Computed values

r²SCAN run on Pd8Cu2Ge (space group No. 12) finished: imaginary part of the dielectric constant due to interband transitions at 0.5 eV = 94, imaginary part of the dielectric constant due to interband transitions at 0.75 eV = 67, imaginary part of the dielectric constant due to interband transitions at 1 eV = 53, imaginary part of the dielectric constant due to interband transitions at 1.25 eV = 41, imaginary part of the dielectric constant due to interband transitions at 1.5 eV = 30, imaginary part of the dielectric constant due to interband transitions at 2 eV = 20
r²SCAN run on Fe6Ni5Rh (space group No. 65) finished: plasma frequency ωp = 6.07 eV, root mean square (RMS) electron velocity on the Fermi surface = 4.83 ×10⁵ m/s, figure of merit ρ0λ = 7.72 ×10⁻¹⁶ Ω m², minimum unscreened plasma frequency = 5.72 eV, maximum plasma frequency = 6.31 eV, ρλ product along the best axis = 6.95 ×10⁻¹⁶ Ω m²
r²SCAN run on RbCm(SO4)2 (space group P2/c) finished: formation energy from the elements = -2.20 eV per atom
r²SCAN run on La6SbO12 (space group No. 148) finished: density of states at the Fermi energy including spin-orbit interaction = 0.58 per eV per atom
r2SCAN+rVV10 shifted to the HSE06 gap run on C17H13Cl2NO4 (space group No. 2) finished: energy at which direct absorption first reaches 1 per micrometre = 3.46 eV, calculated absorption onset relative to the band gap = 0.05 eV, energy at which direct absorption first reaches 10 per micrometre = 3.49 eV, direct-transition absorption coefficient α(589 nm) = 0.00 per μm, photovoltaic efficiency limit of a 0.5 μm film from direct optical transitions = 0.9 %
r²SCAN run on Sr3RhTiO7 (space group No. 107) finished: C11 = 278 GPa, C12 = 106 GPa, C13 = 84.1 GPa, C33 = 274 GPa, C44 = 74.5 GPa, C66 = 83.9 GPa
r²SCAN run on Y3Pt12Zn (space group P4/mmm) finished: formation energy from the elements = -0.88 eV per atom
HSE run on Ag3IrCl8 (space group No. 21) finished: calculated bandgap energy = 0.00 eV
r²SCAN run on RhGeTe (space group Pbca) finished: Pugh's ratio B/G = 1.53, compressional wave velocity = 5.13 km/s, shear-wave speed cs = 3.03 km/s, average speed of sound = 3.36 km/s, TD = 369 K, κph,min = 0.85 W/m·K
r²SCAN run on LaMgPd4Zn2 (space group No. 166) finished: average net Bader charge per La atom = 1.54 e, average net Bader charge per Mg atom = 1.60 e, average net Bader charge per Pd atom = -0.91 e, average net Bader charge per Zn atom = 0.25 e
r²SCAN run on La6FeRh2 (space group P21/c) finished: per-atom electron population of the occupied Rh(4d) states = 8.3, centroid of the occupied Rh 4d PDOS (EF = 0) = -2.53 eV
r²SCAN run on Hf2Ni9As (space group P4/mmm) finished: unscreened free-electron (Drude) plasma energy = 1.94 eV, minimum unscreened plasma energy over polarizations = 1.02 eV, ħω of the lowest plasmon = 17.51 eV, plasmonic quality factor −ε1/ε2 at 633 nm = 0.03, solar absorptivity of the opaque material = 41 %, luminous transmittance of a 10 nm thick film = 18 %